r2SCAN+rVV10 gives Rb2CdCr2O8·2H2O (P-1, #2) an E_form of -1.71 eV/atom. r2SCAN gives W2Re (P-3m1) an E_form of 0.06 eV/atom. rev-vdW-DF2 predicts that TaWTe4 (Pmn21) has an E_form of -0.21 eV/atom. r2SCAN+rVV10 predicts that YZrNbN3 (P3m1, #156) has an E_form of -1.77 eV/atom. r2SCAN predicts that BaYIO6 (P312) has an E_form of -2.07 eV/atom. r2SCAN predicts that PrPdP (P63/mmc, #194) has an E_form of -1.38 eV/atom. r2SCAN+D4 gives ZrMoO2Cl4 (C2/m, #12) an E_form of -2.06 eV/atom. r2SCAN gives Na3LuF6 (P21/c, #14) an E_form of -3.51 eV/atom. r2SCAN+rVV10 predicts that CaHf2S4 (R-3m, #166) has an E_form of -1.84 eV/atom. PBEsol predicts that Y2RhHg (Fm-3m, #225) has an E_form of -0.64 eV/atom. r2SCAN predicts that PtCu (P63/mmc, #194) has an E_form of -0.17 eV/atom. r2SCAN predicts that LaLuAu4Cd2 (P4/mmm) has an E_form of -0.68 eV/atom.